Mg substituting for Ru at the Σ5 (310)[001] symmetric tilt grain boundary in CsCl-type RuAl, most stable site, one solute atom per 0.84 nm² / r2SCAN meta-GGA / solute-to-nearest-Al distance for the Mg solute 2.51 Å / solute-to-nearest-Ru distance for the Mg solute 2.56 Å / net Bader charge of the Mg solute 1.58 e / V$_{Vor}$(Mg solute) 16.7 Å3